Formula & Symmetry & Case & Functional & Remark & V/N [Å³ per atom] \\
\hline
Cs2TiF4Cl2 & C2/m & at 3 GPa & HSE06 & - & 21 \\
Sc8Se7S5 & C2 & - & MACE-MPA-0 (machine-learned potential) & - & 23 \\
intermetallic ZrAuGa2 & P4/mmm & - & OFR2 & - & 17 \\
intermetallic MnGa2 & P6/mmm & - & PET-OMat-S (machine-learned potential) & doubtful: it relaxed to a cell whose proportions differ from the given one's by over 8% & 15 \\